Calculated properties

Task: estimate the r2SCAN result for an O vacancy near the interface of amorphous SiO2 on amorphous InGaZnO4 (model 2) (5.7 Å into the amorphous SiO2 from interface 1) (remark: one site in one model; one charge is only metastable; the same calculation in HSE06 missed its lab check).
Answer: +2/+1 CTL referenced to the VBM of amorphous InGaZnO₄ 1.90 eV and +1/0 CTL referenced to the VBM of amorphous InGaZnO₄ -0.34 eV

Q: What does HSE06 give for interstitial H near the interface of amorphous Al2O3 on amorphous InGaZnO4 (4.5 Å into the amorphous InGaZnO4 from interface 1, bonded to 1 O at charge +1, bonded to 1 Ga at charge -1) (remark: one site in one model; one charge is only metastable; the H stays a proton, with its electrons on the stack's own atoms; its depth differs with its charge; this method missed its lab check)?
A: The +1/0 CTL referenced to the VBM of amorphous InGaZnO₄ is 4.22 eV, the trap depth below the conduction band of amorphous InGaZnO₄, +1/0 transition is -1.60 eV, the +1/0 CTL referenced to the VBM of amorphous Al₂O₃ is 3.79 eV and the trap depth below the conduction band of amorphous Al₂O₃, +1/0 transition is 1.65 eV.